Calculated properties

compound; space group; system; theory; remark; result
GaN; P63mc; interstitial H at the threading screw (c-type) dislocation, screw dislocation, b = [0001], line parallel to b, lowest-energy core configuration found, 1 defect per 10.4 Å of dislocation length; r2SCAN; this method missed its lab check in Si; "E_b to the dislocation (q = +1, E_b > 0 attractive) 2.07 eV; E_b to the dislocation (q = -1, E_b > 0 attractive) 3.39 eV"
Rh; Fm-3m; Ar on Rh's site at the 1/2⟨110⟩ 60° dislocation, Burgers vector 1/2⟨110⟩, line along ⟨110⟩, glide plane (111), one defect per 8.0 Å of line; RPBE on PBEsol geometries; the same calculation in r2SCAN missed its lab check in other metals; defect–dislocation binding energy, positive for attraction 1.32 eV
Si; Fd-3m; Fe on Si's site at the 90° Shockley partial, Burgers vector 1/6⟨112⟩, line along ⟨110⟩, glide plane (111), core structure: glide set, with the double-period reconstruction, one defect per 15.4 Å of line; HSE06 on r2SCAN geometries; the same calculation in r2SCAN missed its lab check; "dislocation binding energy for a Fermi level 0.09 eV above the valence band maximum, positive if attractive 1.08 eV; dislocation binding energy for a Fermi level 0.97 eV above the valence band maximum, positive if attractive 1.00 eV"
Cu; Fm-3m; Ar on Cu's site at the 1/2⟨110⟩ edge dislocation, dislocation with b = 1/2⟨110⟩ lying along ⟨112⟩ in the (111) slip plane, defect–image distance 8.7 Å along the line; PBEsol; the same calculation in r2SCAN missed its lab check; defect–dislocation binding energy, positive for attraction 0.79 eV
GaAs; F-43m; C on Ga's site at the Ga core of the 30° Shockley partial, Burgers vector 1/6⟨112⟩, line along ⟨110⟩, glide plane (111), core structure: glide set, with its core atoms paired along the line, one defect per 16.0 Å of line; dielectric-dependent r2SCAN hybrid on r2SCAN geometries; "the same calculation in r2SCAN missed its lab check in Si; includes the potential of a charged line, which depends on the cell"; E_b to the dislocation (q = +1, E_b > 0 attractive) 1.37 eV
SiC; P63mc; Sn on Si's site at the C core of the basal 30° Shockley partial, 4H polytype, Burgers vector 1/3⟨1-100⟩, line along ⟨11-20⟩, glide plane (0001), core structure: glide set, with its core atoms paired along the line, one defect per 12.3 Å of line; r2SCAN; this method missed its lab check in Si; "dislocation binding energy for a Fermi level 0.44 eV above the valence band maximum, positive if attractive 0.79 eV; dislocation binding energy for a Fermi level 1.85 eV above the valence band maximum, positive if attractive 1.11 eV"
Al; Fm-3m; Al vacancy at the 1/2⟨110⟩ edge dislocation, dislocation with b = 1/2⟨110⟩ lying along ⟨112⟩ in the (111) slip plane, defect–image distance 9.8 Å along the line; r2SCAN on PBEsol geometries; this method missed its lab check; defect–dislocation binding energy, positive for attraction 0.25 eV
Ru; P63/mmc; Zr on Ru's site at the prismatic ⟨a⟩ edge dislocation, b = 1/3⟨11-20⟩, line direction [0001], slip plane (1-100), one defect per 8.5 Å of dislocation line; PBEsol; the same calculation in r2SCAN missed its lab check in other metals; defect–dislocation binding energy, positive for attraction 2.40 eV